Simulation summary

r2SCAN+rVV10 on rev-vdW-DF2 geometries predicts that an ordered monolayer of the phosphonic acid C8H19O3P (R-PO(OH)2 → RPO3H* + ½ H2, R = octyl) on bare Cu(111) (5.21 molecules per nm², 2 per cell) (remark: not checked against measurements) has a ΔE_rxn per molecule (vs uncoated surface + gas, negative if favourable) of -2.19 eV and a WF of the uncoated surface of 4.95 eV. BEEF-vdW on rev-vdW-DF2 geometries predicts that an ordered monolayer of the phosphonic acid C11H23O3P (R-PO(OH)2 → RPO3H* + ½ H2, R = undec-10-enyl) on bare Mo(110) (3.58 molecules per nm², 1 per cell) (remark: not checked against measurements) has a ΔE_rxn per molecule (vs uncoated surface + gas, negative if favourable) of -2.87 eV and a WF of the uncoated surface of 4.79 eV.